Computed values

1. SrHg2 [Imma, orthorhombic], r2SCAN-relaxed structure, a < b < c: PBEsol + Boltzmann transport with a constant mean free path (remark: the same calculation in r2SCAN missed its lab check; a component's sign depends on the scattering that is assumed) ordinary weak-field Hall coefficient at 295 K (negative if electron-like) (field along a) -1.96 ×10⁻¹⁰ m³/C, ordinary weak-field Hall coefficient at 295 K (negative if electron-like) (field along b) 7.20 ×10⁻¹⁰ m³/C, ordinary weak-field Hall coefficient at 295 K (negative if electron-like) (field along c) -2.38 ×10⁻¹⁰ m³/C, ordinary weak-field Hall coefficient at 295 K (negative if electron-like) (averaged over directions) 0.954 ×10⁻¹⁰ m³/C
2. Lu5Ge3C [P6_3/mcm, hexagonal], geometry optimized at the r²SCAN level: PBEsol + Boltzmann transport with a constant relaxation time (remark: the same calculation in r2SCAN missed its lab check on Hall coefficients for a constant mean free path; so anisotropic that a polycrystal's value can lie far from the mean) ordinary weak-field Hall coefficient at 295 K (negative if electron-like) (field along a) 8.72 ×10⁻¹⁰ m³/C, ordinary weak-field Hall coefficient at 295 K (negative if electron-like) (field along c) 7.57 ×10⁻¹⁰ m³/C, ordinary weak-field Hall coefficient at 295 K (negative if electron-like) (averaged over directions) 8.34 ×10⁻¹⁰ m³/C
3. CrSi2-type niobium digermanide, geometry optimized at the r²SCAN level: r2SCAN + Boltzmann transport with a constant relaxation time (remark: this method missed its lab check on Hall coefficients for a constant mean free path) ordinary weak-field Hall coefficient at 295 K (negative if electron-like) (field along a) 1.72 ×10⁻¹⁰ m³/C, ordinary weak-field Hall coefficient at 295 K (negative if electron-like) (field along c) 0.706 ×10⁻¹⁰ m³/C, ordinary weak-field Hall coefficient at 295 K (negative if electron-like) (averaged over directions) 1.38 ×10⁻¹⁰ m³/C
4. LaMg4Cu [P-62m, hexagonal], geometry optimized at the r²SCAN level: LAK + Boltzmann transport with a constant relaxation time (remark: the same calculation in r2SCAN missed its lab check on Hall coefficients for a constant mean free path; so anisotropic that a polycrystal's value can lie far from the mean) ordinary weak-field Hall coefficient at 295 K (negative if electron-like) (field along a) 2.83 ×10⁻¹⁰ m³/C, ordinary weak-field Hall coefficient at 295 K (negative if electron-like) (field along c) 12.9 ×10⁻¹⁰ m³/C, ordinary weak-field Hall coefficient at 295 K (negative if electron-like) (averaged over directions) 6.20 ×10⁻¹⁰ m³/C
5. rock-salt lanthanum monoselenide, geometry optimized at the r²SCAN level: HSE06 + Boltzmann transport with a constant relaxation time (remark: the same calculation in r2SCAN missed its lab check on Hall coefficients for a constant mean free path; without dispersion, so weakly bound layers or chains may lie too far apart) ordinary weak-field Hall coefficient at 295 K (negative if electron-like) -3.12 ×10⁻¹⁰ m³/C
6. PdIn [Pm-3m], r2SCAN structure: LAK + Boltzmann transport with a constant relaxation time (remark: the same calculation in r2SCAN missed its lab check on Hall coefficients for a constant mean free path) ordinary weak-field Hall coefficient at 295 K (negative if electron-like) 0.496 ×10⁻¹⁰ m³/C
7. YAgSn [P63mc], r2SCAN structure: r2SCAN + Boltzmann transport with a constant relaxation time (remark: this method missed its lab check on Hall coefficients for a constant mean free path; the mean Hall coefficient's sign depends on the scattering that is assumed; so anisotropic that a polycrystal's value can lie far from the mean) ordinary weak-field Hall coefficient at 295 K (negative if electron-like) (field along a) 43.4 ×10⁻¹⁰ m³/C, ordinary weak-field Hall coefficient at 295 K (negative if electron-like) (field along c) 70.6 ×10⁻¹⁰ m³/C, ordinary weak-field Hall coefficient at 295 K (negative if electron-like) (averaged over directions) 52.5 ×10⁻¹⁰ m³/C
8. Y2BiO2 [I4/mmm], r2SCAN structure: r2SCAN + SOC + Boltzmann transport with a constant relaxation time (remark: the same calculation in r2SCAN missed its lab check on Hall coefficients for a constant mean free path; may not be converged; so anisotropic that a polycrystal's value can lie far from the mean; numerically unsure, as it hardly conducts in one direction) ordinary weak-field Hall coefficient at 295 K (negative if electron-like) (field along a) 7.12 ×10⁻¹⁰ m³/C, ordinary weak-field Hall coefficient at 295 K (negative if electron-like) (field along c) -1.50 ×10⁻¹⁰ m³/C, ordinary weak-field Hall coefficient at 295 K (negative if electron-like) (averaged over directions) 4.25 ×10⁻¹⁰ m³/C
9. YAgSi [P-62m, hexagonal], geometry optimized at the r²SCAN level: r2SCAN + Boltzmann transport with a constant mean free path (remark: this method missed its lab check; the bands' parts of the mean Hall coefficient nearly cancel, so unequal scattering could change even its sign; so anisotropic that a polycrystal's value can lie far from the mean) ordinary weak-field Hall coefficient at 295 K (negative if electron-like) (field along a) -51.3 ×10⁻¹⁰ m³/C, ordinary weak-field Hall coefficient at 295 K (negative if electron-like) (field along c) 83.6 ×10⁻¹⁰ m³/C, ordinary weak-field Hall coefficient at 295 K (negative if electron-like) (averaged over directions) -6.33 ×10⁻¹⁰ m³/C
10. delta-NbNi3, after r2SCAN structural relaxation, unit cell with a < c < b: PBEsol + Boltzmann transport with a constant mean free path (remark: the same calculation in r2SCAN missed its lab check; a component's sign depends on the scattering that is assumed; so anisotropic that a polycrystal's value can lie far from the mean) ordinary weak-field Hall coefficient at 295 K (negative if electron-like) (field along a) 1.87 ×10⁻¹⁰ m³/C, ordinary weak-field Hall coefficient at 295 K (negative if electron-like) (field along b) 3.78 ×10⁻¹⁰ m³/C, ordinary weak-field Hall coefficient at 295 K (negative if electron-like) (field along c) -0.347 ×10⁻¹⁰ m³/C, ordinary weak-field Hall coefficient at 295 K (negative if electron-like) (averaged over directions) 1.77 ×10⁻¹⁰ m³/C
11. CaPt5 [P6/mmm, hexagonal], geometry optimized at the r²SCAN level: r2SCAN + SOC + Boltzmann transport with a constant mean free path (remark: the same calculation in r2SCAN missed its lab check; the mean Hall coefficient's sign depends on the scattering that is assumed) ordinary weak-field Hall coefficient at 295 K (negative if electron-like) (field along a) -0.001 ×10⁻¹⁰ m³/C, ordinary weak-field Hall coefficient at 295 K (negative if electron-like) (field along c) -0.304 ×10⁻¹⁰ m³/C, ordinary weak-field Hall coefficient at 295 K (negative if electron-like) (averaged over directions) -0.102 ×10⁻¹⁰ m³/C
12. HfPtGa [P-62c, hexagonal], geometry optimized at the r²SCAN level: r2SCAN + Boltzmann transport with a constant relaxation time (remark: this method missed its lab check on Hall coefficients for a constant mean free path; a component's sign depends on the scattering that is assumed; so anisotropic that a polycrystal's value can lie far from the mean) ordinary weak-field Hall coefficient at 295 K (negative if electron-like) (field along a) -4.20 ×10⁻¹⁰ m³/C, ordinary weak-field Hall coefficient at 295 K (negative if electron-like) (field along c) 1.50 ×10⁻¹⁰ m³/C, ordinary weak-field Hall coefficient at 295 K (negative if electron-like) (averaged over directions) -2.31 ×10⁻¹⁰ m³/C
13. Hf2Al3 [Fdd2, orthorhombic], crystal structure from r2SCAN, cell edges c, a, b in order of increasing length: PBEsol + Boltzmann transport with a constant mean free path (remark: the same calculation in r2SCAN missed its lab check) ordinary weak-field Hall coefficient at 295 K (negative if electron-like) (field along a) 4.73 ×10⁻¹⁰ m³/C, ordinary weak-field Hall coefficient at 295 K (negative if electron-like) (field along b) 3.07 ×10⁻¹⁰ m³/C, ordinary weak-field Hall coefficient at 295 K (negative if electron-like) (field along c) 6.09 ×10⁻¹⁰ m³/C, ordinary weak-field Hall coefficient at 295 K (negative if electron-like) (averaged over directions) 4.63 ×10⁻¹⁰ m³/C
14. Zr5Sn3 [P6_3/mcm, hexagonal], geometry optimized at the r²SCAN level: r2SCAN + SOC + Boltzmann transport with a constant mean free path (remark: the same calculation in r2SCAN missed its lab check; a component's sign depends on the scattering that is assumed) ordinary weak-field Hall coefficient at 295 K (negative if electron-like) (field along a) -1.28 ×10⁻¹⁰ m³/C, ordinary weak-field Hall coefficient at 295 K (negative if electron-like) (field along c) 10.8 ×10⁻¹⁰ m³/C, ordinary weak-field Hall coefficient at 295 K (negative if electron-like) (averaged over directions) 2.73 ×10⁻¹⁰ m³/C
15. AgMo6Se8 Chevrel phase, geometry optimized at the r²SCAN level: LAK + Boltzmann transport with a constant mean free path (remark: the same calculation in r2SCAN missed its lab check) ordinary weak-field Hall coefficient at 295 K (negative if electron-like) (field along a) -0.999 ×10⁻¹⁰ m³/C, ordinary weak-field Hall coefficient at 295 K (negative if electron-like) (field along c) -5.04 ×10⁻¹⁰ m³/C, ordinary weak-field Hall coefficient at 295 K (negative if electron-like) (averaged over directions) -2.35 ×10⁻¹⁰ m³/C
16. NbVP [Pnma, orthorhombic], crystal structure from r2SCAN, cell edges b, a, c in order of increasing length: PBEsol + Boltzmann transport with a constant mean free path (remark: the same calculation in r2SCAN missed its lab check) ordinary weak-field Hall coefficient at 295 K (negative if electron-like) (field along a) -2.87 ×10⁻¹⁰ m³/C, ordinary weak-field Hall coefficient at 295 K (negative if electron-like) (field along b) -1.10 ×10⁻¹⁰ m³/C, ordinary weak-field Hall coefficient at 295 K (negative if electron-like) (field along c) -1.36 ×10⁻¹⁰ m³/C, ordinary weak-field Hall coefficient at 295 K (negative if electron-like) (averaged over directions) -1.78 ×10⁻¹⁰ m³/C
17. LuAu2In [Fm-3m], r2SCAN structure: r2SCAN + SOC + Boltzmann transport with a constant relaxation time (remark: the same calculation in r2SCAN missed its lab check on Hall coefficients for a constant mean free path; the mean Hall coefficient's sign depends on the scattering that is assumed) ordinary weak-field Hall coefficient at 295 K (negative if electron-like) -0.989 ×10⁻¹⁰ m³/C
18. ScNiB4 [Pbam, orthorhombic], crystal structure from r2SCAN, cell edges c, a, b in order of increasing length: LAK + Boltzmann transport with a constant mean free path (remark: the same calculation in r2SCAN missed its lab check; the mean Hall coefficient's sign depends on the scattering that is assumed; so anisotropic that a polycrystal's value can lie far from the mean) ordinary weak-field Hall coefficient at 295 K (negative if electron-like) (field along a) -3.21 ×10⁻¹⁰ m³/C, ordinary weak-field Hall coefficient at 295 K (negative if electron-like) (field along b) -3.71 ×10⁻¹⁰ m³/C, ordinary weak-field Hall coefficient at 295 K (negative if electron-like) (field along c) 5.70 ×10⁻¹⁰ m³/C, ordinary weak-field Hall coefficient at 295 K (negative if electron-like) (averaged over directions) -0.410 ×10⁻¹⁰ m³/C
19. CaRh3B2 [P6/mmm], r2SCAN structure: r2SCAN + Boltzmann transport with a constant relaxation time (remark: this method missed its lab check on Hall coefficients for a constant mean free path; a component's sign depends on the scattering that is assumed) ordinary weak-field Hall coefficient at 295 K (negative if electron-like) (field along a) 3.53 ×10⁻¹⁰ m³/C, ordinary weak-field Hall coefficient at 295 K (negative if electron-like) (field along c) 3.79 ×10⁻¹⁰ m³/C, ordinary weak-field Hall coefficient at 295 K (negative if electron-like) (averaged over directions) 3.62 ×10⁻¹⁰ m³/C
20. V3GeC [Cmcm, orthorhombic], after r2SCAN structural relaxation, unit cell with a < c < b: PBEsol + Boltzmann transport with a constant relaxation time (remark: the same calculation in r2SCAN missed its lab check on Hall coefficients for a constant mean free path; so anisotropic that a polycrystal's value can lie far from the mean) ordinary weak-field Hall coefficient at 295 K (negative if electron-like) (field along a) -1.81 ×10⁻¹⁰ m³/C, ordinary weak-field Hall coefficient at 295 K (negative if electron-like) (field along b) -1.05 ×10⁻¹⁰ m³/C, ordinary weak-field Hall coefficient at 295 K (negative if electron-like) (field along c) -8.58 ×10⁻¹⁰ m³/C, ordinary weak-field Hall coefficient at 295 K (negative if electron-like) (averaged over directions) -3.82 ×10⁻¹⁰ m³/C
21. C14 YOs2 [P63/mmc], r2SCAN structure: r2SCAN + Boltzmann transport with a constant relaxation time (remark: this method missed its lab check on Hall coefficients for a constant mean free path; a component's sign depends on the scattering that is assumed) ordinary weak-field Hall coefficient at 295 K (negative if electron-like) (field along a) 2.30 ×10⁻¹⁰ m³/C, ordinary weak-field Hall coefficient at 295 K (negative if electron-like) (field along c) -2.04 ×10⁻¹⁰ m³/C, ordinary weak-field Hall coefficient at 295 K (negative if electron-like) (averaged over directions) 0.850 ×10⁻¹⁰ m³/C
22. L12 Ni3Ge: PBEsol + Boltzmann transport with electron-phonon scattering (remark: the same calculation in r2SCAN missed its lab check on Hall coefficients for a constant mean free path) ordinary weak-field Hall coefficient at 295 K (negative if electron-like) -13.5 ×10⁻¹⁰ m³/C, phonon-limited Hall mobility at 295 K 39 cm²/(V s)
23. 9R Li [R-3m], r2SCAN structure: PBEsol + Boltzmann transport with a constant relaxation time (remark: the same calculation in r2SCAN missed its lab check on Hall coefficients for a constant mean free path) ordinary weak-field Hall coefficient at 295 K (negative if electron-like) (field along a) -1.33 ×10⁻¹⁰ m³/C, ordinary weak-field Hall coefficient at 295 K (negative if electron-like) (field along c) -1.17 ×10⁻¹⁰ m³/C, ordinary weak-field Hall coefficient at 295 K (negative if electron-like) (averaged over directions) -1.27 ×10⁻¹⁰ m³/C
24. Ta2N [P-31m], r2SCAN structure: r2SCAN + Boltzmann transport with a constant relaxation time (remark: this method missed its lab check on Hall coefficients for a constant mean free path; so anisotropic that a polycrystal's value can lie far from the mean) ordinary weak-field Hall coefficient at 295 K (negative if electron-like) (field along a) -1.98 ×10⁻¹⁰ m³/C, ordinary weak-field Hall coefficient at 295 K (negative if electron-like) (field along c) 1.36 ×10⁻¹⁰ m³/C, ordinary weak-field Hall coefficient at 295 K (negative if electron-like) (averaged over directions) -0.862 ×10⁻¹⁰ m³/C